DFT results

At the DFT-r2SCAN level, Sc4Al3N7 (R-3m) (-4.5% biaxial strain in the (0001) plane, other dimensions held) shows a mean distance to the closest neighbouring atom of 2.069 Å, a smallest first-neighbour distance of aluminum of 2.022 Å and a distance from aluminum to the furthest atom in its first coordination sphere of 2.024 Å.

At the vdW-DF-cx level, trigonal ordered ZrS1.5Se0.5 (P3m1) shows a me* of 0.65 m_e.

According to DFT-PBEsol, CoPdGe2 (P21) has a smallest first-neighbour distance of palladium of 2.477 Å and a distance from palladium to the furthest atom in its first coordination sphere of 3.010 Å.

At the SevenNet-0 (machine-learned potential) level, hexagonal Ba2CuS3 (P-6) shows a stiffness matrix element C11 of 29.87 GPa, a stiffness matrix element C12 of 36.98 GPa, a stiffness matrix element C13 of 8.47 GPa, a stiffness matrix element C33 of 37.81 GPa and a stiffness matrix element C44 of 4.34 GPa.

According to DFT-PBE, monoclinic Ca2FeSbO6 (P21/m) (under biaxial strain of +4.5% in the (100) plane) (remark: not the ground state) has a net magnetic moment μ of 0.49 μB/atom.

At the MACE-MPA-0 (machine-learned potential) level, cubic K2MgGeO4 (F-43m) shows a volume per atom of 18.9 Å³ per atom.

According to Stillinger-Weber (force field), monoclinic Cd6S3Se2Te (Cm) (-0.5% axial strain in the [100] direction) has a volume per atom of 27.1 Å³ per atom.

According to DFT-PBEsol, rhombohedral HfMoCSi (R3m) has a lattice parameter a of 3.185 Å, a unit cell dimension c of 19.06 Å, a ρ_calc of 9.357 g/cm3 and a mean distance to the closest neighbouring atom of 2.277 Å.